r2SCAN gives RbKBr₂F₂ (Cmcm, orthorhombic) (biaxially strained by -1.5% in the (100) plane) a lattice parameter along the a axis of 5.643 Å, a unit-cell edge length b of 19.22 Å, a unit-cell edge length c of 5.504 Å, a D_calc of 3.586 g cm⁻³, a mean nearest-neighbour distance of 2.487 Å and a shortest F–neighbor distance in the first coordination shell of 2.437 Å.
r2SCAN predicts that FrAu2CuSe2 (C2/m) has a total (electronic + ionic) dielectric constant of 7.5.
PET-MAD-S 1.6 (machine-learned potential) gives AgTaNbMo3 (Cmm2) (remark: without LO-TO splitting) a top zone-centre optical mode of 203 1/cm.
r²SCAN+D3(BJ) gives MgOBr (C2/m) a V/N of 17.3 Å³/atom.